- zinc-blende CdS (F-43m), W_Cd center: G₀W₀@r²SCAN + r²SCAN relaxation energies (remark: spin-orbit coupling matters here, and is left out; less sure for a partly filled d or f shell; a charge may not be stable; an unsure finite-size correction; not converged with the cell's size; not checked against measurements) transition level (4+/3+) above E_v 0.33 eV
- monoclinic HfO2, Nb_Hf–H_i complex, charge +1, C1 symmetry, local vibrational mode: the highest of 2, mainly a stretch of O-H: DFT-r2SCAN (remark: the neighbours' giving way would lower it by roughly 2%) v = 0 → 1 transition wavenumber in this mode's one-dimensional anharmonic potential 3236 1/cm, anharmonic wavenumber of the first overtone 6242 1/cm, ν_anh(0→1) with D replacing H 2398 1/cm, anharmonic H/D frequency ratio 1.350, (ν_anh − ν_harm)/ν_harm -6.2 %
- gaseous (cyclopentadienyl)indium (InCp), C atom (bonded to H, 2 C and In; one of 5 alike), isolated-molecule calculation: PBEsol ΔSCF on r²SCAN+rVV10 geometries (remark: its lab check passed, but lacked some of these elements) C 1s photoelectron peak position on a vacuum-referenced binding-energy scale calibrated with one experimental line 289.97 eV, shift in C 1s core ionisation energy relative to carbon attached to 4 H in CH4 gas -0.87 eV
- Hf0.5Zr0.5O2 with the monoclinic P21/c structure and dual cation substitution by Ba (6.25%) and Ta (12.5%), cell and ions relaxed to zero stress, single Hf13Zr13Ta4Ba2O64 SQS cell: DFT (LDA) (remark: not checked against measurements) mean high-frequency relative permittivity 5.26
- reaction Rh(C2H4)2(Cp)* → Rh(cyclo[CCHCHCHCH])(C2H4)2* + H* on Rh(111) precovered with 10.2 O per nm², 1.57 nm² of surface per periodic cell: optB88-vdW//rev-vdW-DF2 (remark: the same calculation in rev-vdW-DF2 missed its lab check on clean surfaces' barriers; any barrier to entering the layer is left out) transition-state energy relative to the gas-phase reactant -0.70 eV
- B1 LaS, crystal structure from r2SCAN: DFT-PBEsol (remark: without dispersion, so weakly bound layers or chains may lie too far apart) ballistic-limit conductance per cross-sectional area, current crossing the (001) plane 0.637 ×10¹⁵ S/m², ballistic-limit conductance per cross-sectional area, current crossing the (110) plane 0.663 ×10¹⁵ S/m², ballistic-limit conductance per cross-sectional area, current crossing the (111) plane 0.673 ×10¹⁵ S/m²
- antipolar orthorhombic (Pbca) ZrO2 with Gd on 6.25% of the cation sites and Ta on 6.25% of the cation sites, stress-free, one quasi-random Zr28Gd2Ta2O64 cell: r²SCAN+rVV10 effective coordination number of gadolinium 6.8, average length of bonds to Gd 2.295 Å, effective coordination number of zirconium 6.8, average length of bonds to Zr 2.150 Å, effective coordination number of tantalum 6.8, average length of bonds to Ta 2.053 Å
- model ruthenium native oxide, disordered RuO2 on Ru(0001), OH density 3.8 per nm², reaction HfCl4 → HfCl3* + Cl* at a full inhibitor layer of acetic acid (bound by AcOH + OH* → C2H3O2* + H2O; 3.8 per nm²), less one molecule per cell,, cell footprint 1.57 nm²: r²SCAN+rVV10 (remark: not checked against measurements; one patch of a glass that a learned potential made; the reference layer relaxed to a lower form) TS energy relative to separated reactants -1.52 eV, activation barrier from the adsorbed state 0.34 eV, shift of the transition-state energy by the inhibitor, inhibited less uninhibited surface, each at its best site 0.68 eV, reaction energy with the products still adsorbed, referenced to the separated reactants -1.53 eV
- hydrogenated amorphous silicon carbonitride (SiCN:H) with 39% H (modelled as Si36N22C28H54), reaction Si-N + HF → Si-F + H-N of one molecule with one Si-N bond, at one 1.77 Å bond picked as typical, with the attacked Si bonded to 1 N and 3 C, and the leaving N to 3 Si at angles of 113° and 119° to the bond, before the molecule comes: r²SCAN+rVV10 (remark: the glass is a bond-switching model) partial charge of the attacked silicon from Bader analysis 2.87 e, Bader effective charge of the departing N atom -2.33 e
- gaseous PtF4: PBE0-D3(BJ) (remark: spin-orbit coupling is treated only roughly) molecular dipole 0.00 D, E(HOMO) -9.90 eV, calculated HOMO-LUMO gap 2.74 eV, E_ZPE 22.8 kJ mol⁻¹, standard molar entropy S°_m(298 K) 329 J/(mol K)
- gas-phase dissociative electron attachment e⁻ + WO2(OiPr)2 → WO2(OiPr)⁻ + OiPr: r²SCAN-D4//ωB97X-D3(BJ) (remark: not checked against measurements) thermodynamic threshold (T = 0 K) 2.90 eV
- amorphous SiO2 slab bearing 4.1 OH per square nanometer of surface, band of the Si-H stretch of SiH bonded to two Cl and O (one mode per cell) at the reacting site after the step O-H* + SiHCl3 → O-SiHCl2* + HCl, cell covering 1.5 square nanometres: DFT-PBEsol (remark: one small patch, and a learned potential made the glass; the product may have lower forms) mean bond length ⟨r⟩ of the stretching bonds 1.478 Å